Computed values

H2SO4-facilitated splitting of the Si–N linkage of Si(NHSiH3)2F-NHSiH3 (a molecular model of silicon nitride) by water in aqueous media, associative route in 1 M pre-associated etchant with 3 extra explicit solvent waters by LC-ωPBE-D3(BJ)/SMD//B3LYP-D4 (remark: this method missed its lab check) → free-energy change for forming the sixth intermediate (adduct) from the separated reactants at 25 °C -2.7 kJ/mol